Simulation summary

We ran r2SCAN on r2SCAN+rVV10 geometries on a C atom (in C4H10AlO; bonded to 3 H and Al) of the adsorbed product of the step AlMe2(OiPr) → AlMe(OiPr)* + Me* on bare TiN (100) substrate (adsorbed at an areal density of 0.86/nm²) (remark: the program warned about the relaxation's electronic state; the product may have lower forms; the hole is probably overscreened in this small cell) and found that its Bader charge on C in the core-hole state, including the charge of the hole is -1.43 e and its adsorbate's uptake of Bader electrons in response to core ionisation (overstates the charge transfer) is 0.48.
We ran r2SCAN+rVV10 with HSE06 band edges on substitutional Be on the Pb site (Be$_{\mathrm{Pb}}$) in galena (lead sulfide) (dopant-favourable growth limit, (Δμ_Be, Δμ_Pb) = (-1.14, 0) eV with respect to the elements) (remark: not checked against measurements) and found that its formation energy (charge 0, Fermi level at VBM) is 1.27 eV and its formation energy ΔE$_f$ with the Fermi level at the center of the bandgap is 1.27 eV.
We ran LDA on PBEsol geometries on randomly distributed substitutional Zr on Si sites in nickel monosilicide (Pnma, No. 62) (c = 3.1/100 per lattice site, or 6% relative to Si sites only) (remark: many defects may have changed form on relaxing) and found that its Fermi-level DOS per atom is 0.30 states/(eV atom).
We ran r²SCAN on an In atom (bonded to 6 O; 3.97 Å from the defect) at interstitial H (charge -1; as H on metal; nearest metals In at 1.8 Å, In at 1.9 Å, In at 2.9 Å, In at 3.0 Å and Ga at 3.7 Å) in a-In-Ga-O (cation ratio In:Ga = 2:1) (remark: not checked against measurements; a learned potential made the glass; usually not the lowest form at this charge; without the cell's charged background, about 0.2 eV higher per unit of positive charge; with the core hole its sign may differ) and found that its initial-state In 1s core-level binding energy shift relative to the In average in the defect-free film is -0.09 eV and its initial-state contribution to the In 1s binding energy shift, referenced to the same atom with no defect present is -0.45 eV.
We ran DD-PBE0 on HSE06 geometries on a F–N defect pair (F$_{\mathrm{O}}$–N$_{\mathrm{O}}$) in α-alumina (charge -1, spin 1/2, about C1 symmetry, nucleus: Al with 5 O at 1.87 to 2.11 Å, with the most spin) (remark: this charge is never the stable one; the isotropic part lacks core polarization) and found that its isotropic ²⁷Al HFCC is 1679 MHz and its ²⁷Al dipolar hyperfine coupling b (A$_∥$ = a$_{iso}$ + 2b) is 36.3 MHz.
When randomly distributed substitutional W on Al sites in copper dialuminide (I4/mcm, No. 140) (9% of Al sites, equivalent to 6.2 per 100 total lattice sites, no thermal vibrations, isotropic average) is calculated with PBEsol + Kubo-Greenwood, the ρ$_{res}$ is 86.6 uOhm cm and the concentration-normalised residual resistivity of the defects is 14 μΩ cm per % of sites.
When a surface O atom (bonded to 4 La; 1.1 Å below the adsorbate-free surface's top heavy atom) beside reacted H2S (split into SH (on La) and H (on O)) on bare hexagonal La2O3(0001) (coverage 0.83 per nm²) is calculated with r2SCAN ΔSCF on r2SCAN+rVV10 geometries (remark: its lab check passed, but had no case like this; other products may be lower; a little less sure, as it converged slowly), the O 1s core ionization energy (relative to the vacuum level of the surface with no adsorbate, calibrated using one experimental peak) is 532.87 eV.
We ran PBEsol on HSE06 geometries on C on Si's site next to S on O's site in alpha-quartz SiO2 (P3221) (charge +1, spin 1/2, about C1 symmetry, nucleus: Si with 3 O at 1.61 Å and 1 S at 2.09 Å, 2.09 Å from the atom with the most spin) (remark: the isotropic part lacks core polarization) and found that its isotropic HFCC of ²⁹Si is 27.0 MHz and its ²⁹Si dipolar hyperfine coupling T (A∥ = a$_{iso}$ + 2T) is 0.32 MHz.
We ran r²SCAN on an Al–vacancy defect pair (Al$_{\mathrm{Zn}}$–V$_{\mathrm{Zn}}$) in zinc selenide (charge -1, atom: Se with 1 Al at 2.35 Å and 2 Zn at 2.44 Å, 2.4 Å from the defect) and found that its Se Bader charge q (ground state) is -1.04 e and its shift in the QTAIM atomic charge of Se from its value in the defect-free crystal is -0.24 e.
We ran RPBE on C diffusion along the coincidence interface of Ru(0001) with N-terminated wurtzite AlN(000-1) (domain-matched at 4:3 surface unit cells, 30° twist, AlN carrying strains of 0.5% and 0.5%) (remark: the same calculation in r2SCAN missed its lab check; an idealized interface) and found that its relative stability of substitutional C (energy above the lowest-energy C state there) is 0.67 eV and its interstitial carbon energy relative to the most stable carbon state there is 0.00 eV.
We ran HSE06 ΔSCF on r2SCAN geometries on an O atom (neighbours Zn at 1.90 Å (which has 4 O), In at 2.08 Å (5 O), In at 2.15 Å (6 O), In at 2.28 Å (6 O)) in amorphous InGaZnO_x (In/Ga/Zn molar ratio 2/1/3) (quenched structure 3, no defects) (remark: not checked against measurements; a learned potential made the glass) and found that its ΔE$_B$(O 1s) with respect to the pristine-film O average is -0.04 eV.
We ran rev-vdW-DF2//r2SCAN+rVV10 on the reaction HCl(g) → Cl* + H* (dissociative adsorption) at the two atoms of one dimer (bare As and bare As) on clean AlAs(001) c(4×4)β (middle dimer of its block, 1.28 nm² cell) (remark: r2SCAN+rVV10 missed its lab check on barriers) and found that its activation energy E$_a$ measured from the adsorbed state is 0.80 eV, its relative energy of the TS (separated reactants = 0) is 0.62 eV, its reverse barrier is 0.17 eV and its overall kinetic barrier (largest E$_{later}$ − E$_{earlier}$ over all pairs of states) is 0.80 eV.
When the Si-terminated (021) surface of C49-TiSi$_2$ containing one Ru-on-Ti point defect at a depth of 1.0 Å (axis setting a < c < b) is calculated with r2SCAN+rVV10 on rescaled rev-vdW-DF2 geometries (remark: the same calculation in rev-vdW-DF2 missed its lab check on pure metals; the real surface would probably be partly covered by its own adatoms), the Ru_Ti defect formation energy with chemical potentials from solid Ru and solid Ti is 0.45 eV and the seg. energy (ref. like site at depth 4.5 Å, negative favors this site) is -1.42 eV.
We ran HSE06 on r2SCAN geometries on an O atom (bonded to 2 Ga and 1 Zn; 3.11 Å from the defect) at an O vacancy (charge 0; the missing O was bonded to 1 Ga and 2 Zn; nearest metals Ga at 1.5 Å, Zn at 1.8 Å, Zn at 2.1 Å, Ga at 2.8 Å and Ga at 3.3 Å) in a-Ga-Zn-O (cation ratio Ga:Zn = 1:1) (remark: such values missed their lab check; a learned potential made the glass) and found that its ¹⁷O C_Q is 5.11 MHz.
When the reaction NHN* → N2* + H* on Ir(100) is calculated with harmonic transition-state theory on optB88-vdW//rev-vdW-DF2 (remark: the same calculation in rev-vdW-DF2 missed its lab check on barriers), the log10 of the rate constant of the forward reaction in s⁻¹ at 200 °C is 4.4, the log10 of the rate constant of the forward reaction in s⁻¹ at 300 °C is 6.0, the log10 of the rate constant of the forward reaction in s⁻¹ at 400 °C is 7.1 and the log10 of the site-normalized backward rate constant in s⁻¹ at unit coverages, 300 °C is -1.2.
When a 3-atom Fe cluster on the β-Si$_3$N$_4$(10$\bar{1}$0) surface with NH$_2$ and NH groups at 4.5 and 4.5 per nm², respectively (unreacted adsorbed state) is calculated with r2SCAN+rVV10 (remark: this method missed its lab check; may include a change of the surface itself; an atom lies within the surface; rests on an intact structure that is metastable against reacting with the surface; the flat form isn't level), the energy change on going from the flat-lying to the heaped or upright form is -0.05 eV.
When a Hf atom (bonded to 7 O at 2.04 to 2.67 Å; 3.4 Å from the defect's centre; 2.3 Å into the amorphous HfO2 from the SiO2/HfO2 interface nearest the channel's upper face) at an O vacancy (charge +2; 3.5 Å into the amorphous HfO2 from the SiO2/HfO2 interface nearest the channel's upper face) in a stack of HfO$_2$/SiO$_2$/Si(110) is calculated with PBEsol ΔSCF on HSE06 geometries (remark: atoms' shifts narrowly missed their lab check; one small model of the interface; includes a wider rearrangement of the stack; atoms move off their sites; the defect has rebonded away from its first site; a final state kept from drawing electrons into an empty level; the frozen core made Hf's shifts 21% too large in test molecules), the E$_B$ − ⟨E$_B$⟩ for Hf 4f (average taken inside the amorphous HfO$_2$ without the defect) is 1.08 eV, the hafnium 4f chemical shift excluding final-state screening, referred to the average photoemission line inside the amorphous HfO$_2$ film without the defect is 1.19 eV and the final-state relaxation component of the hafnium 4f photoemission shift from the average line inside the amorphous HfO$_2$ before the defect is introduced is -0.11 eV.
We ran rev-vdW-DF2 on the band of the symmetric C-H stretch of CH3 bonded to three Mo (one mode per cell) at the reacting site after the step OMe* → O* + CH3* (earlier: OMe is adsorbed alone) on bare Mo(110) (1.1 nm² cell) (remark: not checked against measurements; the product may have lower forms) and found that its I$_{IR}$ per cell (E ⊥ surface) is 0.2 km/mol.
When the recoil ejection of SiH from the surface of Si(111), with one H on each top Si atom (kick 50° from the outward normal at a random open azimuth to the group SiH as a whole, which has 3 Si-Si bonds to the surface and whose Si lies 1.50 Å below the highest atom, 1.15 nm² cell at 0 K, one trajectory after a recoil of 10.3 eV) is calculated with r2SCAN molecular dynamics, the maximum atomic displacement in the slab as the SiH clears the surface is 0.57 Å.
We ran r²SCAN on Ga$_{\mathrm{i}}$ migration in wurtzite beryllium oxide (P6$_3$mc, No. 186) (path: the lowest for long-range travel within one plane, charge +1) (remark: a rival form or path lies close; not checked against measurements) and found that its lowest principal value of the elastic dipole difference, saddle point minus orientation-averaged ground state (positive = expansive) is -3.4 eV, its middle eigenvalue of ΔP = P$_{saddle}$ − ⟨P$_{ground}$ state⟩, with ⟨ ⟩ the average over orientations (positive for lattice expansion) is 2.9 eV and its largest principal value of the saddle-point elastic dipole tensor relative to the orientationally averaged ground-state dipole tensor (positive for lattice expansion) is 12.5 eV.
When graphene with an adsorbed Zn_2 cluster (most favorable adsorption geometry found, cluster unreacted with the surface) is calculated with r2SCAN+rVV10 (remark: this method missed its lab check), the per-atom dissociation energy of the supported cluster into isolated adatoms is 0.05 eV, the reaction energy for cluster(N) → cluster(N−1) + isolated adatom, all adsorbed is 0.10 eV, the E$_f$/atom, referenced to the bulk metal is 1.49 eV and the mean adsorption energy per atom relative to free atoms (positive = exothermic) is 0.19 eV.
We ran r²SCAN on interstitial H in amorphous In-Hf oxide (In:Hf = 5:1) (18 sampled sites that can trap electrons, Fermi level at the conduction band minimum) (remark: a learned potential made the glass; not checked against measurements) and found that its fraction of sites with stable charge state +1 is 100 %.
When Pt-substitutional Hf in freestanding ML 1T-PtSe$_2$ is calculated with rev-vdW-DF2, the favored charge state with the Fermi energy at the gap centre is 0.00 e.
When a Ga atom (bonded to 4 O at 1.84 to 1.87 Å) (the lower in coupling of 2 such) in am-Ga$_2$O$_3$ (quenched structure 5, no defects) is calculated with r²SCAN (remark: such values missed their lab check; a learned potential made the glass), the ⁷¹Ga quadrupole coupling C_Q (eQV_zz/h) is -13.1 MHz and the quadrupole asymmetry parameter η is 0.49.